Computed values

At the DFT (r2SCAN) level, VMo3Si8 (P4/mmm) shows a density of 5.92 g cm⁻³, an energy relative to competing phases of 23 meV per atom, an E_coh of 5.35 eV per atom and a D(EF) of 0.31 per eV per atom.

According to DFT (PBE), KBr (P63/mmc) has a density of 2.13 g cm⁻³ and an E_coh of 2.85 eV per atom. Measurements on KBr (NaCl type, Fm-3m) find a density of 2.75 g/cm³ (293 K, X-ray). Measurements on KBr (rocksalt, Fm-3m) find a cohesive energy of 142.1 kcal/mol (single crystal, atomization enthalpy from heat of formation).

At the DFT (r2SCAN) level, RuOsTe4 (P2/m) shows a density of 9.58 g cm⁻³, an energy relative to competing phases of 0 meV per atom and an E_coh of 4.18 eV per atom.

According to DFT (r2SCAN), TiReFeAl (F-43m) has a density of 9.41 g cm⁻³, an energy relative to competing phases of 164 meV per atom, an E_coh of 5.36 eV per atom and a D(EF) of 0.94 per eV per atom.

According to DFT (PBE), SrCu2O2 (I41/amd) has a density of 5.41 g cm⁻³, an energy relative to competing phases of 0 meV per atom and an E_coh of 4.35 eV per atom. In the lab, SrCu2O2 (I41/amd) shows a density of 5.54 g/cm³ (single crystal, X-ray density, X-ray diffraction).

At the DFT (r2SCAN) level, Cs5Zr2Br2F11 (C2/m) shows a density of 3.69 g cm⁻³, an energy relative to competing phases of 49 meV per atom and an E_coh of 4.72 eV per atom.

According to DFT (r2SCAN), CsLaHf2S6 (C2/m) has a density of 4.09 g cm⁻³ and an energy relative to competing phases of 12 meV per atom.

According to DFT (PBE), RaThCl6 (Fdd2) has a density of 2.82 g cm⁻³ and an E_coh of 4.35 eV per atom.